Computed values

Crystal, Symmetry, Case, Theory, Remark, Result
cubic CrGeLiMn, F-43m, -, r2SCAN, -, ρ 5.63 g/cc; cohesive energy 3.23 eV atom⁻¹; total density of states (TDOS) at EF 0.348 per eV per atom
tetragonal BaP4Pd4, I4/mmm, treated as non-magnetic, r2SCAN+rVV10, -, ρ 6.60 g/cc; cohesive energy 4.32 eV atom⁻¹; total density of states (TDOS) at EF 0.585 per eV per atom
hexagonal barium metatantalate, P-62c, -, PBE, -, mean atomic volume 16.3 Å³ per atom
tetragonal Cr4FeGaSi2, I4/mcm, -, PBEsol, -, largest local moment 1.57 μ_B; Js 0.31 T; Fermi-level spin polarization magnitude 1 %; energy by which FM order is favored over the best competing order 235 meV per magnetic atom
hexagonal B2Rh3Tb, P6/mmm, -, PBE, 4f moments left out, magnetization M 0.00 μB/atom
orthorhombic CoRe, Pmma, -, r2SCAN, -, magnetization M 0.00 μB/atom
hexagonal Np2Ti, P6/mmm, -, r2SCAN, -, modulus of rigidity (G) 37.7 GPa; tensile modulus 94 GPa
monoclinic Ba2VO(PO4)2·H2O, Cm, -, r2SCAN+U, -, largest local moment 0.73 μ_B; Js 0.00 T; energy by which FM order is favored over the best competing order -2 meV per magnetic atom